{"formula": "Te4AsP3I4", "sg": "P3m1", "xc": "SCAN+rVV10", "enthalpy of formation [eV per atom]": -0.08}
{"formula": "rhombohedral NaH3N3C3O3Cl", "sg": "R3m, No. 160", "case": "-0.75% biaxial strain in the (0001) plane", "xc": "r²SCAN+D4", "static dielectric constant ε0": 4.0}
{"formula": "tetragonal Bi2BrLaO4", "sg": "P4/mmm, No. 123", "case": "+1.6% uniaxial strain along [100], other dimensions held", "xc": "r²SCAN+D3(BJ)-ATM", "lowest ω_opt(Γ) (< 0 if imaginary) [cm⁻¹]": 50.79, "average high-frequency dielectric constant": 5.506, "direction-averaged n(0)": 2.346}
{"formula": "orthorhombic ordered Ba0.5Ca0.5F2", "sg": "Cmcm, No. 63", "xc": "DFT-r2SCAN", "remark": "doubtful", "directional harmonic mean hole mass ⟨1/mh*⟩⁻¹ [m0]": 4.457}
{"formula": "rhombohedral F6SrV", "sg": "R-3m, No. 166", "case": "+2% biaxial strain in the (11-20) plane", "xc": "DFT-HSE06", "perpendicular strain ε⊥ along the (11-20) normal [%]": -2.971}
{"formula": "orthorhombic MgPb2SSe2", "sg": "Imm2, No. 44", "xc": "SevenNet-l3i5 (machine-learned potential)", "bulk elastic modulus [GPa]": 53}
{"formula": "WMnMoAl", "sg": "F-43m", "xc": "SCAN", "atomic volume [Å^3/atom]": 14.6}
{"formula": "tetragonal Cs2F5Ga", "sg": "P4/mmm, No. 123", "xc": "r²SCAN+SOC", "calculated electronic band gap [eV]": 6.50}
{"formula": "tetragonal GeO4Ti", "sg": "I-4m2, No. 119", "case": "-2.4% biaxial strain in the (001) plane", "xc": "DFT-PBEsol", "atomic volume [Å^3/atom]": 10.9}
{"formula": "monoclinic At6Cs2KRb3", "sg": "Cm, No. 8", "xc": "PBE0", "calculated electronic band gap [eV]": 4.57}
{"formula": "rhombohedral NbTa6", "sg": "R-3, No. 148", "xc": "HSEsol", "electronic density of states near the Fermi level (within about 0.2 eV) [states/eV per atom]": 1.056}
{"formula": "ScBiSbInO6", "sg": "R3", "case": "at 4 GPa", "xc": "DFT-r2SCAN", "a [Å]": 5.788, "lattice parameter c [Å]": 14.29, "crystallographic density Dx [g/cc]": 7.046, "mean nearest-neighbour (NN) spacing [Å]": 2.061, "minimum first-shell coordination distance d_min of In [Å]": 2.105, "longest center-to-vertex distance in the In coordination polyhedron [Å]": 2.214}
{"formula": "tetragonal Ba2F2Te2Zn", "sg": "P-4m2, No. 115", "case": "+2.25% shear strain between [001] and [100]", "xc": "DFT-PBEsol", "E_strain [meV/atom]": 1.245, "tangential stress [GPa]": 0.687}
{"formula": "trigonal ordered AlP0.5As0.5", "sg": "P3m1, No. 156", "case": "at 1 GPa", "xc": "DD-PBE0", "calculated electronic band gap [eV]": 2.31}
{"formula": "monoclinic In4O8Sn", "sg": "C2/m, No. 12", "xc": "r²SCAN+D3(BJ)", "atomic volume [Å^3/atom]": 13.8}
{"formula": "rhombohedral Al5As3N2", "sg": "R3m, No. 160", "case": "on the lattice of Al5N2P3", "xc": "GAM", "electronic density of states near the Fermi level (within about 0.2 eV) [states/eV per atom]": 0.071}